Q: What does PET-OMat-S (machine-learned potential) give for tellurium-site bismuth (site 4 of 8) in Mg3Cd5Te8 (Pm) (1/16 substitution)?
A: The ΔE_sub is 1.98 eV.

Task: estimate the r2SCAN+D3(BJ) result for BaSrMgH6 (P3m1).
Answer: E_f -0.58 eV/atom

Q: What does HISS give for CoPt4Ni4 (100) (I4/mmm) (film thickness 11.9 Å)?
A: The vacuum work function is 4.53 eV.

Task: estimate the r2SCAN+rVV10 result for Al substituting for Sn in Co4Ga3Sn (R-3m) (1 in 4) (remark: doubtful).
Answer: N(E) within ~0.4 eV of EF 0.372 states/eV per atom, spin polarization near the Fermi level 13.76 %, M_tot per cell 8.38 μ_B and maximum atom-resolved spin moment 0.954 μ_B

Task: estimate the r²SCAN result for ZnCuO2 (P4/mmm) (remark: doubtful: it includes the strain energy of another functional's geometry).
Answer: excess enthalpy over a mechanical mixture of Fm-3m ZnO and Fm-3m CuO -0.481 meV/atom

Q: What does r²SCAN give for a neutral sulfur-on-tellurium antisite defect (site 2 of 3) in WMo3S2Te6 (Pmm2) (24-atom cell, chemical potentials of the pure elements) (remark: doubtful: it includes the strain energy of another functional's geometry)?
A: The defect formation energy is -0.85 eV.

Task: estimate the r²SCAN result for Hf5TiSn2Ge (Amm2).
Answer: a-axis lattice constant 3.795 Å, lattice parameter b 12.99 Å, c 7.487 Å, volumetric mass density 11.25 g/cc, mean nearest-neighbour distance 2.774 Å and average distance between Ti and its 12 nearest neighbours 3.050 Å

Q: What does mBEEF give for a neutral copper vacancy defect in Hf4RhCu (P4/mmm) (calculated in a cell of 24 atoms)?
A: The N(E) within ~0.4 eV of EF is 0.732 states/eV per atom.

Q: What does HISS give for Y5PdIn4 (110) (P4/mmm) (film thickness 7.4 Å)?
A: The N(E) within ~0.2 eV of EF is 0.584 states/eV per atom.

Task: estimate the PBEsol result for the (010) surface of Zn2HfO4 (Pbam) (4.8 Å film).
Answer: surface energy per unit area 0.47 J/m²

Task: estimate the HSE12s result for Ir3Co (Imm2).
Answer: calculated band gap Eg 0.00 eV

Task: estimate the PBEsol result for the (110) surface of SnGe2Se2Te (Cmc21) (11.4 Å film).
Answer: E_vac − E_CBM 3.68 eV

Task: estimate the r²SCAN result for Fe4Pt3Ni (110) (P4/mmm) (film thickness 3.8 Å).
Answer: net spin moment 1.90 μ_B/atom

Task: estimate the HISS result for K2Pd2CoS4 (110) (Fmmm) (film thickness 5.3 Å).
Answer: calculated band gap Eg 1.22 eV

Q: What does r²SCAN give for the (101) surface of Rb2TeBr4I2 (I4/m) (19.1 Å film)?
A: The E_vac − E_CBM is 4.06 eV.

Q: What does rVV10 give for Hf3S5Te (P31m)?
A: The B0 is 33 GPa.

Task: estimate the HSE06 result for phosphorus-site silicon in In2GaPAs2 (P1) (1/6 substitution) (remark: doubtful: it includes the strain energy of another functional's geometry).
Answer: ΔE_sub 2.01 eV

Q: What does HSE06 give for NiTeO4 (Imma) (remark: not the ground state)?
A: The net spin moment is 0.33 μ_B/atom.

Task: estimate the r²SCAN result for calcium-site cadmium in Ca6YSe8 (I4/mmm) (1/12 substitution).
Answer: a-axis lattice constant 8.338 Å, c 11.80 Å, ⟨d⟩ from the doped site to its 6 NNs 2.904 Å and volume change per atom -0.883 %

Q: What does HSE06 give for platinum-site cobalt (site 2 of 4) in TiPt4Ni3Si8 (Pm) (1/8 substitution)?
A: The N(E) within ~0.4 eV of EF is 0.281 states/eV per atom.

Q: What does r²SCAN give for the (110) surface of Mg3TaPd4 (P4/mmm) (4.1 Å film)?
A: The mean nearest-neighbour distance is 2.694 Å, the distance between the top and bottom atomic planes of the slab is 2.447 Å and the shortest interatomic distance d_min is 2.631 Å.

Task: estimate the HSE06 result for a neutral tin-on-iridium antisite defect (site 2 of 3) in Sc2Ir3Sn2 (R3m) (calculated in a cell of 28 atoms).
Answer: N(E) within ~0.4 eV of EF 0.204 states/eV per atom

Q: What does LDA give for antifluorite dirubidium oxide?
A: The calculated band gap Eg is 1.64 eV.

Q: What does LDA give for Li2CdSiTe2Se2 (C2)?
A: The calculated band gap Eg is 1.53 eV.